{"compound": "fcc Ir Σ7(321)[-111] symmetric tilt GB with O solute", "system": "areal solute density 1.21 atoms/nm²", "method": "r²SCAN", "remark": "this method missed its lab check", "ΔE_seg of the lowest-energy segregation site vs. the most stable bulk Ir site (negative = favourable) [eV]": -1.12}